Calculated properties

We ran r2SCAN meta-GGA on orthorhombic ReW3 (space group Immm) (+1.5% uniaxial strain parallel to [001]) and found that its lowest optical phonon frequency at Γ (imaginary shown as negative) is 95.79 cm^-1.

When orthorhombic GeSi (space group Pmma) (biaxially strained by +1% in the (001) plane, cell otherwise fixed) is calculated with PET-OMat-S (machine-learned potential), the lowest optical phonon frequency at Γ (imaginary shown as negative) is 104.7 cm^-1.

We ran SevenNet-0 (machine-learned potential) on L12 MnNi3 (space group Pm-3m) and found that its lowest optical phonon frequency at Γ (imaginary shown as negative) is 191.3 cm^-1.

We ran SevenNet-l3i5 (machine-learned potential) on cubic F3RbSn (space group Pm-3m) (with the lattice vectors of CsSnF3) and found that its lowest optical phonon frequency at Γ (imaginary shown as negative) is -132.5 cm^-1.

We ran PET-OMAD-S (machine-learned potential) on monoclinic HfO4Zr (space group Pc) (biaxially strained by -2.4% in the (001) plane, cell otherwise fixed) and found that its lowest optical phonon frequency at Γ (imaginary shown as negative) is 136.2 cm^-1.

We ran PET-MAD-S 1.6 (machine-learned potential) on trigonal AsGa3In3P5 (space group P3m1) and found that its lowest optical phonon frequency at Γ (imaginary shown as negative) is 34.39 cm^-1.

When orthorhombic Ca2O6SnTi (space group Pmm2) is calculated with rigid-ion Morse (force field) (remark: doubtful), the lowest optical phonon frequency at Γ (imaginary shown as negative) is 72.09 cm^-1.

We ran PET-OMat-S (machine-learned potential) on monoclinic In4Ni5Sn (space group Cm) and found that its lowest optical phonon frequency at Γ (imaginary shown as negative) is 50.11 cm^-1.

When an ultrathin sheet of NbSe2 is calculated with r2SCAN meta-GGA, the lowest optical phonon frequency at Γ (imaginary shown as negative) is 129.5 cm^-1.

When CsNaF2 (space group P4/mmm) is calculated with PET-MAD-S 1.6 (machine-learned potential), the lowest optical phonon frequency at Γ (imaginary shown as negative) is -166.7 cm^-1.

We ran DFT (PBEsol) on a sheet of GaSe (+4% biaxial strain in its plane) and found that its lowest optical phonon frequency at Γ (imaginary shown as negative) is 53.42 cm^-1.

We ran PET-OMat-S (machine-learned potential) on HfV3Si3Ge (space group Pm) and found that its lowest optical phonon frequency at Γ (imaginary shown as negative) is 125.8 cm^-1.

We ran Stillinger-Weber (force field) on tetragonal Se2Te3Zn5 (space group I-4m2) and found that its lowest optical phonon frequency at Γ (imaginary shown as negative) is 52.26 cm^-1.

When tetragonal AuZr2 (space group I4/mmm) is calculated with PET-OMat-S (machine-learned potential), the lowest optical phonon frequency at Γ (imaginary shown as negative) is 80.30 cm^-1.

We ran GFN1-xTB (tight binding) on trigonal ClCu2I (space group P3m1) and found that its lowest optical phonon frequency at Γ (imaginary shown as negative) is 45.89 cm^-1.

We ran DFT (PBE) on trigonal MgO2Zn (space group P3m1) (-1.5% uniaxial strain parallel to [1-100]) and found that its lowest optical phonon frequency at Γ (imaginary shown as negative) is 127.3 cm^-1 and its direction-averaged optical dielectric constant is 3.761.

We ran r2SCAN meta-GGA on NiAs-type MgTe and found that its lowest optical phonon frequency at Γ (imaginary shown as negative) is 92.65 cm^-1, its direction-averaged optical dielectric constant is 7.584 and its directionally averaged long-wavelength refractive index is 2.754.

We ran MACE-MPA-0 (machine-learned potential) on orthorhombic MoN2W (space group Pmm2) and found that its lowest optical phonon frequency at Γ (imaginary shown as negative) is 152.2 cm^-1.

When cubic Na2Se4W (space group Fd-3m) is calculated with PET-MAD-S 1.6 (machine-learned potential), the lowest optical phonon frequency at Γ (imaginary shown as negative) is 34.40 cm^-1.

We ran PET-MAD-S 1.6 (machine-learned potential) on monoclinic InN5Sc4 (space group C2/m) and found that its lowest optical phonon frequency at Γ (imaginary shown as negative) is 141.0 cm^-1.

We ran PET-OMAD-S (machine-learned potential) on rhombohedral CdTe2Zn (space group R3m) and found that its lowest optical phonon frequency at Γ (imaginary shown as negative) is 36.34 cm^-1.

We ran MACE-MPA-0 (machine-learned potential) on Ta2W3Re (space group Cmm2) and found that its lowest optical phonon frequency at Γ (imaginary shown as negative) is 56.40 cm^-1.

When rhombohedral C5Hf2Ta3 (space group R-3m) is calculated with DFT (PBEsol), the lowest optical phonon frequency at Γ (imaginary shown as negative) is 87.75 cm^-1.

When tetragonal O6Sr2TiZr (space group I4/m) is calculated with DFT (PBEsol), the lowest optical phonon frequency at Γ (imaginary shown as negative) is -31.99 cm^-1, the direction-averaged optical dielectric constant is 5.387, the directionally averaged long-wavelength refractive index is 2.321 and the refractive index difference ne − no is 0.019.

When orthorhombic O8Si3Sn (space group Immm) (biaxially strained by +3% in the (010) plane) is calculated with DFT (PBEsol), the lowest optical phonon frequency at Γ (imaginary shown as negative) is -236.2 cm^-1, the direction-averaged optical dielectric constant is 3.899 and the directionally averaged long-wavelength refractive index is 1.975.

When monoclinic Al2Cd3O8Sn (space group Cm) is calculated with MACE-MPA-0 (machine-learned potential), the lowest optical phonon frequency at Γ (imaginary shown as negative) is 64.76 cm^-1.

We ran DFT (PBE) on trigonal MgN2Si (space group P3m1) (biaxially strained by +0.5% in the (0001) plane) and found that its lowest optical phonon frequency at Γ (imaginary shown as negative) is 209.5 cm^-1, its direction-averaged optical dielectric constant is 4.785 and its directionally averaged long-wavelength refractive index is 2.187.

When monoclinic CoGeRuSi (space group Pm) is calculated with PET-OMat-S (machine-learned potential), the lowest optical phonon frequency at Γ (imaginary shown as negative) is 107.0 cm^-1.

When wurtzite CdSe (space group P63mc) (+1% uniaxial strain along [0001], other dimensions held) is calculated with Stillinger-Weber (force field), the lowest optical phonon frequency at Γ (imaginary shown as negative) is 73.40 cm^-1.

When hexagonal Be2ClN2Sc (space group P-6m2) is calculated with SevenNet-l3i5+D3(BJ) (machine-learned potential), the lowest optical phonon frequency at Γ (imaginary shown as negative) is 81.00 cm^-1.

We ran DFT (PBEsol) on cubic CaLaNa3Se4 (space group P-43m) and found that its lowest optical phonon frequency at Γ (imaginary shown as negative) is 48.65 cm^-1, its direction-averaged optical dielectric constant is 4.360, its directionally averaged long-wavelength refractive index is 2.088 and its refractive index difference ne − no is 0.000.

We ran rev-vdW-DF2 on BN (space group Fmm2) (-2% uniaxial strain along [001]) and found that its lowest optical phonon frequency at Γ (imaginary shown as negative) is 739.0 cm^-1.